| Formula | Case | Functional | Remark | log10 of the rate in s⁻¹ per unoccupied site for gas-phase reactant at 1 Torr crossing the barrier at 400 °C | log10 of the rate in s⁻¹ per unoccupied site for gas-phase reactant at 1 Torr crossing the barrier at 600 °C | log10 of the rate in s⁻¹ per unoccupied site for gas-phase reactant at 1 Torr crossing the barrier at 800 °C | log10 of the rate in s⁻¹ per unoccupied site for gas-phase reactant at 1 Torr crossing the barrier at 1000 °C | log10 of the surface reaction rate constant in s⁻¹, starting from the adsorbed state, at 400 °C | log10 of the surface reaction rate constant in s⁻¹, starting from the adsorbed state, at 600 °C |
|---|---|---|---|---|---|---|---|---|---|
| otherwise H-saturated Si(001)(2×1) containing SB steps without rebonding | reaction SiH3Cl(g) → SiH2Cl* + H* (dissociative adsorption) at two neighbouring atoms of a step's edge (bare Si and bare Si), 4.73 nm² surface cell | transition-state theory on HSE06-D3(BJ)//r²SCAN+rVV10 | r2SCAN+rVV10 missed its lab check on barriers; a spin crossing wasn't calculated; its electronic state is in doubt | 4.3 | 4.0 | 3.9 | 3.8 | 11.3 | 11.5 |